Calculated properties

Compound & Space group & Case & Method & Remark & Result \\
\hline
palladium silicide (Pd$_2$Si) & P$\bar{6}$2m & Fe interstitial & PBEsol on r2SCAN geometries & not checked against measurements & heat of solution of Fe from bulk iron 1.12 eV \\
tungsten disilicide (WSi$_2$) & I4/mmm & Sb interstitial & RPBE on r2SCAN geometries & not checked against measurements; may not be converged with the cell's size; it pushes an atom of Si off its site & heat of solution of Sb from bulk antimony 8.53 eV \\
amorphous CaMgSi2O6 & - & one triplet O2 molecule, at one cell's lowest site, centred 1.71 Å from the nearest atom of the undisturbed glass, closest contact O to Ca 2.46 Å & rev-vdW-DF2 on r2SCAN+rVV10 geometries & not checked against measurements; a learned potential made the glass; bonds of the glass change; the search can miss sites where the gas takes an electron or reacts & solution energy (relative to the free gas, negative if bound) 0.46 eV \\
RhAl & Pm-3m & P trapped at a vacancy of Rh, P next to 8 Al and 6 Rh, including the vacancy's formation, P taken from P2 gas, removed Rh referred to the pure element & PBEsol on rescaled r2SCAN geometries & not checked against measurements & energy of solution ΔE$_{sol}$ (ZPE not included) 2.15 eV; heat of solution with the ZPE correction calculated in r2SCAN 2.16 eV \\